## cubic NiAl (space group #221), suspended (110)-oriented film, 1.82 nm in thickness,, slab of 9 atomic layers, ordered F adlayer (8.6 atoms/nm²) on the top surface
r2SCAN results
F height above the topmost atom of the film: 1.26 Å
shortest F–Al adsorbate–substrate distance: 1.90 Å

## tellurantimony (Sb₂Te₃), point defect Al_Sb
r²SCAN+rVV10 results
Bader charge of the Al atom in charge state 0: 1.84 e